CrPdAu2 (space group P4/mmm) | hybrid DFT (HSE06) | elastic stiffness coefficient c13 115.8 GPa | elastic stiffness coefficient c33 176.5 GPa | elastic stiffness coefficient c44 63.48 GPa | highest spin moment of any atom 4.047 Bohr magnetons | VRH Poisson's ratio 0.347 | longitudinal sound speed in the polycrystalline material 3.760 km/s
Ca4PbTe5 (space group I4/mmm) | DFT (PBEsol) | elastic stiffness coefficient c13 12.48 GPa | elastic stiffness coefficient c33 99.01 GPa | elastic stiffness coefficient c44 16.17 GPa | VRH Poisson's ratio 0.251 | longitudinal sound speed in the polycrystalline material 3.768 km/s | polycrystalline transverse sound velocity 2.174 km/s
Fe2Pt3Ni (space group P4/mmm) | DFT (PBEsol) | elastic stiffness coefficient c13 176.2 GPa | elastic stiffness coefficient c33 331.7 GPa | elastic stiffness coefficient c44 127.9 GPa | highest spin moment of any atom 2.889 Bohr magnetons | VRH Poisson's ratio 0.304 | longitudinal sound speed in the polycrystalline material 4.883 km/s
SrCa2Al (space group P4/mmm) | DFT (LDA) | elastic stiffness coefficient c13 22.02 GPa | elastic stiffness coefficient c33 34.14 GPa | elastic stiffness coefficient c44 18.31 GPa | VRH Poisson's ratio 0.272 | longitudinal sound speed in the polycrystalline material 4.252 km/s | polycrystalline transverse sound velocity 2.379 km/s
YZnAsO (space group R-3m) | DFT (PBEsol) | elastic stiffness coefficient c13 54.72 GPa | elastic stiffness coefficient c33 182.2 GPa | elastic stiffness coefficient c44 47.02 GPa | VRH Poisson's ratio 0.273 | longitudinal sound speed in the polycrystalline material 5.331 km/s | polycrystalline transverse sound velocity 2.979 km/s
MgCrF6 (space group P312) | DFT (PBEsol) | elastic stiffness coefficient c13 40.08 GPa | elastic stiffness coefficient c33 128.4 GPa | elastic stiffness coefficient c44 49.71 GPa | highest spin moment of any atom 1.712 Bohr magnetons | VRH Poisson's ratio 0.240 | longitudinal sound speed in the polycrystalline material 5.591 km/s
L10 TaIr | DFT (PBEsol) | elastic stiffness coefficient c13 220.5 GPa | elastic stiffness coefficient c33 502.1 GPa | elastic stiffness coefficient c44 150.6 GPa | VRH Poisson's ratio 0.322 | longitudinal sound speed in the polycrystalline material 4.821 km/s | polycrystalline transverse sound velocity 2.472 km/s
AgCuAl2Se4 (space group I-42m) | DFT (PBEsol) | elastic stiffness coefficient c13 57.89 GPa | elastic stiffness coefficient c33 87.40 GPa | elastic stiffness coefficient c44 29.08 GPa | VRH Poisson's ratio 0.352 | longitudinal sound speed in the polycrystalline material 4.442 km/s | polycrystalline transverse sound velocity 2.120 km/s